{"formula": "low-density amorphous InGaZnO4 (4.75 g/cm³)", "case": "O atom (bonded to 1 In and 2 Zn; 3.23 Å from the defect) at interstitial H (charge -1; as H on metal; nearest metals In at 1.7 Å, In at 3.0 Å, Ga at 3.2 Å, In at 3.3 Å and Zn at 3.6 Å)", "xc": "LAK on r2SCAN geometries", "remark": "such values missed their lab check; a learned potential made the glass; usually not the lowest form at this charge", "quadrupole coupling C_Q of ¹⁷O [MHz]": 4.92}